Computed values

* B2 RhAl (space group Pm-3m): DFT-LDA atomic volume 12.9 Å^3/atom